compound  symmetry  system  functional  remark  result
Al2SbAs  I-42d, No. 122  Sb vacancy  r²SCAN+rVV10 with HSE06 band edges  further charges may be stable  charge-state transition level (+/3+) referenced to the VBM 0.08 eV; charge-state transition level (+/3+) under the CBM 1.75 eV; charge-state transition level (-/+) referenced to the VBM 0.94 eV; charge-state transition level (-/+) under the CBM 0.89 eV; charge-state transition level (2-/-) referenced to the VBM 1.72 eV; charge-state transition level (2-/-) under the CBM 0.11 eV
SiO2  I-42d, No. 122  B replacing Si  r²SCAN with HSE06 band edges  further charges may be stable  charge-state transition level (-/0) referenced to the VBM 3.38 eV; charge-state transition level (-/0) under the CBM 4.33 eV
Ca2Sb2O7  Imma  Ca vacancy, site 4c at 0.25 0.25 0.25  r²SCAN with HSE06 band edges  -  charge-state transition level (2-/-) referenced to the VBM 1.71 eV; charge-state transition level (2-/-) under the CBM 2.07 eV
Nd4Na5Si4O16F  I-4, No. 82  Nd vacancy  DD-RSH-CAM  further charges may be stable; 4f levels left out  charge-state transition level (-/0) referenced to the VBM 2.53 eV; charge-state transition level (-/0) under the CBM 5.91 eV; charge-state transition level (2-/-) referenced to the VBM 3.47 eV; charge-state transition level (2-/-) under the CBM 4.97 eV; charge-state transition level (3-/2-) referenced to the VBM 3.54 eV; charge-state transition level (3-/2-) under the CBM 4.90 eV
InRbCs2P2  Ibam, No. 72  P vacancy  DD-RSH-CAM  -  charge-state transition level (2+/3+) referenced to the VBM 0.03 eV; charge-state transition level (2+/3+) under the CBM 1.89 eV; charge-state transition level (+/2+) referenced to the VBM 0.47 eV; charge-state transition level (+/2+) under the CBM 1.45 eV; charge-state transition level (0/+) referenced to the VBM 1.57 eV; charge-state transition level (0/+) under the CBM 0.35 eV
TiAl2MgO6  R3, No. 146  O vacancy, site 9b, x/a = 0.06, y/b = 0.7, z/c = 0.28  DD-RSH-CAM  further charges may be stable  charge-state transition level (+/2+) referenced to the VBM 4.45 eV; charge-state transition level (+/2+) under the CBM 2.61 eV; charge-state transition level (0/+) referenced to the VBM 5.04 eV; charge-state transition level (0/+) under the CBM 2.01 eV
baddeleyite (ZrO2)  -  N replacing O complexed with N replacing O  r²SCAN  N_O–N_O(+6) may not be converged  charge-state transition level (4+/6+) referenced to the VBM -0.24 eV
Li2O  Fm-3m  Li vacancy  r²SCAN with HSE06 band edges  further charges may be stable  charge-state transition level (-/0) referenced to the VBM 1.60 eV; charge-state transition level (-/0) under the CBM 5.05 eV
stibiocolumbite (NbSbO4)  -  Nb-on-Sb antisite  r²SCAN with HSE06 band edges  further charges may be stable  charge-state transition level (+/2+) referenced to the VBM 2.62 eV; charge-state transition level (+/2+) under the CBM 1.11 eV; charge-state transition level (0/+) referenced to the VBM 2.63 eV; charge-state transition level (0/+) under the CBM 1.10 eV
Tl2TeO3  P21/c  Cl on O's site, site 4e at 0.11 0.7 0.34  r²SCAN+rVV10 with HSE06 band edges  further charges may be stable  charge-state transition level (-/+) referenced to the VBM 2.41 eV; charge-state transition level (-/+) under the CBM 0.68 eV
Ca3SrTe4  Cmmm, No. 65  interstitial Sr  r²SCAN+rVV10 with HSE06 band edges  further charges may be stable  charge-state transition level (+/2+) referenced to the VBM 2.14 eV; charge-state transition level (+/2+) under the CBM 0.17 eV; charge-state transition level (0/+) referenced to the VBM 2.27 eV; charge-state transition level (0/+) under the CBM 0.04 eV
cubic W2HfO8  -  H at an interstitial site  HSE06  -  charge-state transition level (0/+) referenced to the VBM 4.02 eV; charge-state transition level (0/+) under the CBM 1.42 eV; charge-state transition level (-/0) referenced to the VBM 4.67 eV; charge-state transition level (-/0) under the CBM 0.77 eV
Zn4KP3  R-3m, No. 166  O replacing P, Wyckoff 6c, x = 0, y = 0, z = 0.27  r²SCAN with HSE06 band edges  -  charge-state transition level (-/+) referenced to the VBM 1.02 eV; charge-state transition level (-/+) under the CBM 0.18 eV
InCd2AgS4  I-42m, No. 121  N replacing S  r²SCAN+rVV10 with HSE06 band edges  -  charge-state transition level (-/0) referenced to the VBM 0.69 eV; charge-state transition level (-/0) under the CBM 1.07 eV
ZnAgPO4  P2_1, No. 4  H at an interstitial site  DD-RSH-CAM  -  charge-state transition level (-/+) referenced to the VBM 4.84 eV; charge-state transition level (-/+) under the CBM 1.34 eV
Al6Sr2O11  Pnnm, No. 58  Sr vacancy, on the 4g position, fractional coordinates 0.04, 0.15, 0  HSE06  further charges may be stable  charge-state transition level (2-/-) referenced to the VBM 0.88 eV; charge-state transition level (2-/-) under the CBM 5.07 eV